Task: estimate the r2SCAN meta-GGA result for Ga$_{16}$Co$_{7}$Sc (P1).
Answer: density 7.33 g/cm³, decomposition energy (negative if stable) 92 meV/atom, crystal binding energy relative to isolated atoms 3.62 eV atom⁻¹ and density of states at the Fermi energy 0.46 per eV per atom

Q: What does r2SCAN meta-GGA give for scheelite-type ReNaO$_{4}$?
A: The density is 5.49 g/cm³, the decomposition energy (negative if stable) is -191 meV/atom and the crystal binding energy relative to isolated atoms is 5.31 eV atom⁻¹.
As measured, it has a density of 5.24 g/cm³.

Q: What does r2SCAN+rVV10 give for chalcopyrite InLiS$_{2}$ (I$\bar{4}$2d)?
A: The density is 3.44 g/cm³, the decomposition energy (negative if stable) is -46 meV/atom and the crystal binding energy relative to isolated atoms is 3.73 eV atom⁻¹.
When InLiS2 (Pna21) is measured, the density is 3.44 g/cm³ (single crystal, annealed, rose-coloured).

Task: estimate the r2SCAN+rVV10 result for Al$_{4}$Sb$_{2}$Te$_{3}$ (Imm2).
Answer: density 4.39 g/cm³, decomposition energy (negative if stable) 7 meV/atom and crystal binding energy relative to isolated atoms 3.51 eV atom⁻¹

Task: estimate the r2SCAN+rVV10 result for Nb$_{2}$GdO$_{6}$ (P$\bar{1}$).
Answer: density 5.94 g/cm³, decomposition energy (negative if stable) 102 meV/atom and crystal binding energy relative to isolated atoms 7.04 eV atom⁻¹

Q: What does r2SCAN meta-GGA give for cubic spinel Zn2GeO4 (Fd-3m)?
A: The density is 6.15 g/cm³, the decomposition energy (negative if stable) is 44 meV/atom and the crystal binding energy relative to isolated atoms is 4.31 eV atom⁻¹.
Measurements on Zn2GeO4 (R-3) find a density of 4.823 g/cm³.

Task: estimate the r2SCAN meta-GGA result for Ba$_{2}$P$_{2}$S$_{6}$ (P2$_{1}$/c).
Answer: density 3.32 g/cm³, decomposition energy (negative if stable) -66 meV/atom and crystal binding energy relative to isolated atoms 4.25 eV atom⁻¹

Task: estimate the r2SCAN meta-GGA result for Al$_{2}$CaSi$_{2}$ (P$\bar{3}$m1).
Answer: density 2.37 g/cm³, decomposition energy (negative if stable) -69 meV/atom, crystal binding energy relative to isolated atoms 4.08 eV atom⁻¹ and density of states at the Fermi energy 0.09 per eV per atom

Q: What does r2SCAN+rVV10 give for Ge7As (P-3m1)?
A: The density is 5.37 g/cm³, the decomposition energy (negative if stable) is 36 meV/atom, the crystal binding energy relative to isolated atoms is 3.91 eV atom⁻¹ and the density of states at the Fermi energy is 0.02 per eV per atom.

Q: What does r2SCAN meta-GGA give for Fe4GeAs3Te4 (P1)?
A: The density is 7.90 g/cm³, the decomposition energy (negative if stable) is 63 meV/atom, the crystal binding energy relative to isolated atoms is 3.41 eV atom⁻¹ and the density of states at the Fermi energy is 0.02 per eV per atom.

Q: What does r2SCAN meta-GGA give for PbTlPd (Fmmm)?
A: The density is 12.40 g/cm³, the decomposition energy (negative if stable) is 6 meV/atom, the crystal binding energy relative to isolated atoms is 3.19 eV atom⁻¹ and the density of states at the Fermi energy is 0.39 per eV per atom.

Task: estimate the r2SCAN meta-GGA result for Hf$_{7}$In$_{2}$N$_{8}$ (R$\bar{3}$m).
Answer: density 11.59 g/cm³, crystal binding energy relative to isolated atoms 6.77 eV atom⁻¹ and density of states at the Fermi energy 0.254 per eV per atom

Q: What does r2SCAN+rVV10 give for NaMg2Al2SbTe4 (C2)?
A: The density is 3.85 g/cm³, the decomposition energy (negative if stable) is 59 meV/atom and the crystal binding energy relative to isolated atoms is 3.23 eV atom⁻¹.

Q: What does r2SCAN meta-GGA give for HfTi5N5 (C2/m)?
A: The density is 6.84 g/cm³, the decomposition energy (negative if stable) is 36 meV/atom, the crystal binding energy relative to isolated atoms is 6.69 eV atom⁻¹ and the density of states at the Fermi energy is 0.50 per eV per atom.

Q: What does r2SCAN+rVV10 give for Pd$_{2}$Zr (P6$_{2}$22)?
A: The density is 9.98 g/cm³, the decomposition energy (negative if stable) is 67 meV/atom, the crystal binding energy relative to isolated atoms is 5.69 eV atom⁻¹ and the density of states at the Fermi energy is 0.80 per eV per atom.

Q: What does r2SCAN meta-GGA give for Mg9ScZr8N18 (C2/m)?
A: The density is 5.03 g/cm³, the decomposition energy (negative if stable) is 34 meV/atom, the crystal binding energy relative to isolated atoms is 5.76 eV atom⁻¹ and the density of states at the Fermi energy is 0.17 per eV per atom.

Q: What does r2SCAN meta-GGA give for Ag$_{11}$As (C2/m) (treated as non-magnetic)?
A: The density is 9.99 g/cm³, the crystal binding energy relative to isolated atoms is 2.83 eV atom⁻¹ and the density of states at the Fermi energy is 0.252 per eV per atom.

Q: What does optB86b-vdW give for Mo$_{2}$WTe$_{6}$ (Cmcm)?
A: The density is 8.30 g/cm³ and the decomposition energy (negative if stable) is 7 meV/atom.

Task: estimate the r2SCAN meta-GGA result for ordered Hf$_{0.5}$Zr$_{0.5}$Au (P4mm).
Answer: density 14.05 g/cm³, decomposition energy (negative if stable) 1 meV/atom, crystal binding energy relative to isolated atoms 5.32 eV atom⁻¹ and density of states at the Fermi energy 0.50 per eV per atom

Q: What does r2SCAN+rVV10 give for TlNdP2S7 (P21/c)?
A: The density is 3.96 g/cm³ and the decomposition energy (negative if stable) is -19 meV/atom.

Q: What does r2SCAN+rVV10 give for Bi$_{12}$Se$_{19}$ (C2/m)?
A: The density is 7.42 g/cm³, the decomposition energy (negative if stable) is 24 meV/atom and the crystal binding energy relative to isolated atoms is 3.04 eV atom⁻¹.

Q: What does r2SCAN+rVV10 give for Ca$_{4}$Sb$_{2}$Te (I$\bar{4}$2d)?
A: The density is 4.20 g/cm³, the decomposition energy (negative if stable) is -21 meV/atom and the crystal binding energy relative to isolated atoms is 3.86 eV atom⁻¹.

Task: estimate the r2SCAN meta-GGA result for Ga$_{2}$IrLa (Cmcm).
Answer: density 9.58 g/cm³, crystal binding energy relative to isolated atoms 4.97 eV atom⁻¹ and density of states at the Fermi energy 0.714 per eV per atom

Task: estimate the r2SCAN meta-GGA result for W$_{20}$Ta$_{14}$CsSb$_{4}$ (P4/mmm).
Answer: density 15.21 g/cm³, decomposition energy (negative if stable) 61 meV/atom, crystal binding energy relative to isolated atoms 7.32 eV atom⁻¹ and density of states at the Fermi energy 0.38 per eV per atom

Q: What does r2SCAN meta-GGA give for Sn$_{4}$Tc$_{24}$Ta (I$\bar{4}$3m) (treated as non-magnetic)?
A: The density is 11.30 g/cm³, the crystal binding energy relative to isolated atoms is 5.93 eV atom⁻¹ and the density of states at the Fermi energy is 0.733 per eV per atom.

Task: estimate the r2SCAN+U result for columbite Nb$_{2}$NiO$_{6}$.
Answer: density 5.61 g/cm³ and decomposition energy (negative if stable) -41 meV/atom

Q: What does r2SCAN meta-GGA give for NiYGe (P6$_{3}$/mmc)?
A: The density is 6.57 g/cm³, the decomposition energy (negative if stable) is 36 meV/atom, the crystal binding energy relative to isolated atoms is 5.01 eV atom⁻¹ and the density of states at the Fermi energy is 0.72 per eV per atom.

Q: What does r2SCAN meta-GGA give for Nb$_{2}$YC$_{3}$ (C2/m)?
A: The density is 6.87 g/cm³, the decomposition energy (negative if stable) is 41 meV/atom, the crystal binding energy relative to isolated atoms is 7.21 eV atom⁻¹ and the density of states at the Fermi energy is 0.31 per eV per atom.

Q: What does r2SCAN+rVV10 give for Ta$_{2}$BiAg$_{3}$Cs$_{6}$Te$_{12}$ (Fddd)?
A: The density is 5.62 g/cm³, the decomposition energy (negative if stable) is 43 meV/atom, the crystal binding energy relative to isolated atoms is 3.36 eV atom⁻¹ and the density of states at the Fermi energy is 0.12 per eV per atom.

Q: What does r2SCAN meta-GGA give for Al$_{7}$Cu$_{16}$LaCa$_{5}$ (I4mm)?
A: The density is 5.37 g/cm³, the decomposition energy (negative if stable) is 41 meV/atom, the crystal binding energy relative to isolated atoms is 3.76 eV atom⁻¹ and the density of states at the Fermi energy is 0.43 per eV per atom.

Task: estimate the r2SCAN+U+rVV10 result for Cu(HSO4)2 (P21/c).
Answer: density 3.02 g/cm³ and decomposition energy (negative if stable) 3 meV/atom

Q: What does r2SCAN meta-GGA give for FeTaGe (F$\bar{4}$3m)?
A: The density is 10.86 g/cm³, the decomposition energy (negative if stable) is 145 meV/atom, the crystal binding energy relative to isolated atoms is 5.63 eV atom⁻¹ and the density of states at the Fermi energy is 0.31 per eV per atom.